crystal & space group & case & method & remark & result & measured \\
\hline
rhombohedral perovskite LaGaO$_3$ & - & - & HSE & - & theoretical largest energy gap near the Fermi level 5.496 eV; theoretical occupied-unoccupied gap 5.496 eV & LaGaO3 (orthorhombic perovskite, Pnma): band gap = 4.4 eV \\
CaGa$_2$As$_2$O$_7$ & R32 & neutral O monovacancy ($\mathrm{V_{O}}$) (2-fold site), 36-atom cell & HSE & - & theoretical largest energy gap near the Fermi level 5.092 eV; theoretical occupied-unoccupied gap 5.092 eV & - \\
beta-Al2TiO5 & Cmcm & - & DD-r2SCANH & - & theoretical largest energy gap near the Fermi level 6.038 eV; theoretical occupied-unoccupied gap 6.038 eV & - \\
glaserite-type LuRb$_3$P$_2$O$_8$ & - & neutral Rb vacancy (7-fold site), 42-atom supercell & DD-RSH-CAM & doubtful: the run may have ended in a false, metastable or unconverged electronic or spin state & theoretical largest energy gap near the Fermi level 7.453 eV; theoretical occupied-unoccupied gap 0.000 eV; maximum site-projected spin moment 0.188 μB & - \\